crystal & symmetry & case & theory & remark & result \\
\hline
Ti3FeIr2 & P4/mmm & - & HSE12 & - & density of states within about 0.4 eV of the Fermi level 0.319 states/eV per atom \\
manganese dioxide & - & slab cut parallel to the (001) plane, about 10 Å thick & PBEsol & not the ground state & work function 6.66 eV \\
Tl2PdCl3Br & Amm2 & Se at the Br position (Se(Br)), 1 in 4 & HSE06 & doubtful: it includes the strain energy of another functional's geometry & substitution energy 1.81 eV \\
MgRh3In2 & P-3m1 & (11-20) surface, 8.9 Å film & HSE06 & - & work function 4.38 eV \\
ordered Sb2Se0.5Te2.5 & Imm2 & neutral antisite Se on the Te sublattice (Se(Te)) (site 4 of 5), 30-atom cell & HSE06 & doubtful: the cells may differ in a second way, such as a distortion that only some of them made, so their differences needn't come from the stated change & density of states within about 0.4 eV of the Fermi level 0.443 states/eV per atom \\
Y2LuScO6 & P21/c & (010) surface, 8.2 Å film & HSE06 & - & theoretical band gap 4.68 eV \\
MnNiSeS3 & Cm & - & HSE06 & - & magnetic moment 0.45 μB per atom \\
fct CoPt & - & Mg at the Pt position (Mg(Pt)), 1 in 16 & PBEsol+DMFT & - & largest lasting moment of a d shell in the paramagnet 1.400 μB; largest instantaneous moment of a d shell 1.844 μB \\
K2Hg2AsSb & P3m1 & (11-20) face, 9.3 Å film & r2SCAN & - & mean distance to the nearest neighbour 2.837 Å; distance between the film's outermost nuclei 7.976 Å; shortest distance between two atoms 2.495 Å \\
Sr4Mg3Al & P4/mmm & - & r2SCAN & - & volume 35.3 Å³ per atom \\
AsNbO4 & P-1 & - & HSE06+D3 & - & theoretical band gap 3.97 eV \\
K4AuCuAsP & Cm & - & MACE-MPA-0 (machine-learned potential) & - & shear modulus (Hill average) 10.31 GPa; Young's modulus (Hill average) 26.64 GPa; highest zone-centre vibration of the computed cell 316.0 cm⁻¹; energy of mixing from K4AuCuAs2 and K4AuCuP2 in the C2/m structure 3.924 meV/atom; Poisson's ratio (Hill average) 0.292; longitudinal speed of sound in a polycrystal 3.024 km/s \\
CrRh2 & P-62m & - & r2SCAN & - & density of states within about 0.2 eV of the Fermi level 1.092 states/eV per atom \\
CoV & Pm-3m & (110) surface, 10.1 Å film & PBEsol & - & density of states within about 0.2 eV of the Fermi level 1.126 states/eV per atom; spin polarisation near the Fermi level 45.94 %; largest spin moment on one atom 1.250 μB \\
ordered Sc0.5In0.5N & Pmc21 & Zr at the Sc position (Zr(Sc)), 1 in 8 & MVS & - & theoretical widest gap near the Fermi level 2.385 eV; theoretical gap between filled and empty levels 0.000 eV \\
ordered Ga0.875Al0.125As & R3 & Si at the Ga position (Si(Ga)) (site 3 of 3), 1 in 14 & PBEsol & doubtful: the moment doesn't fit the electron count, so bands are partly filled on this k-mesh & net spin moment of the cell 0.846 μB; largest spin moment on one atom 0.072 μB \\
Mo3VS3Se5 & P3m1 & Te substituting for Se (site 4 of 5), 1 in 15 & LDA & - & density of states within about 0.4 eV of the Fermi level 0.277 states/eV per atom; spin polarisation near the Fermi level -3.00 %; net spin moment of the cell 0.869 μB; largest spin moment on one atom 0.303 μB \\
PdPtNi6B4 & Amm2 & - & r2SCAN & - & volume 9.5 Å³ per atom \\
ordered Ta0.5Nb0.5C & I41/amd & (001) face, 8.9 Å film & PBEsol & - & density of states within about 0.2 eV of the Fermi level 0.379 states/eV per atom \\
NpRh2Ge2 & I4/mmm & - & r2SCAN+SOC & - & density of states within about 0.4 eV of the Fermi level 0.735 states/eV per atom; largest spin moment on one atom 3.725 μB; largest orbital moment on one atom, in size 1.593 μB \\
In5AlP5Sb & P3m1 & Ge at the P position (Ge(P)) (site 2 of 5), 1 in 15 & HSE06 & doubtful: it includes the strain energy of another functional's geometry & substitution energy 1.43 eV \\
Hf2Pt9Ga & P4/mmm & neutral Pt vacancy (V(Pt)) (site 2 of 4), 24-atom cell, from the pure elements & optB88-vdW & doubtful: it includes the strain energy of another functional's geometry & formation energy 1.89 eV \\
BaPdGe & P213 & (001) surface, 6.7 Å film & WC & doubtful: it includes the strain energy of another functional's geometry & surface energy 1.00 J/m² \\
MgY2S3 & I4/mmm & (001) face, 8.2 Å film & HSE03 & - & density of states within about 0.2 eV of the Fermi level 0.494 states/eV per atom \\
Mn4ZnGaC2 & P-6m2 & (11-20) face, 4.3 Å film & HSE06 & doubtful & work function 3.98 eV \\
Fe3Ni7 & C2/m & - & r2SCAN & - & volume 10.9 Å³ per atom \\
mercury selenide & Pmmn & (100) face, 10.8 Å film & LDA & doubtful: it includes the strain energy of another functional's geometry & surface energy 0.28 J/m² \\
Cu2InSe2S & Cc & (010) surface, 11.7 Å film & r2SCAN & - & mean distance to the nearest neighbour 2.324 Å; distance between the film's outermost nuclei 10.17 Å; shortest distance between two atoms 2.187 Å \\
ordered Hf0.8Zr0.2S2 & P-3m1 & Nb at the Hf position (Nb(Hf)) (site 1 of 2), 1 in 12 & vdW-DF-C09 & doubtful: the moment doesn't fit the electron count, so bands are partly filled on this k-mesh & theoretical widest gap near the Fermi level 0.495 eV; theoretical gap between filled and empty levels 0.000 eV \\
Sn2Pt3S2Se8 & P3m1 & neutral antisite Sn on the Se sublattice (Sn(Se)) (site 1 of 8), 45-atom cell & r2SCAN+D3(BJ) & - & density of states within about 0.4 eV of the Fermi level 0.182 states/eV per atom \\
V7Mo & R-3m & Ta at the Mo position (Ta(Mo)), 1 in 4 & HSE12 & doubtful: it relaxed to a cell whose proportions differ from the given one's by over 8% & density of states within about 0.4 eV of the Fermi level 0.820 states/eV per atom \\
Au3In2Bi2 & C2/m & (001) face, 5.7 Å film & optB88-vdW & - & density of states within about 0.2 eV of the Fermi level 0.338 states/eV per atom \\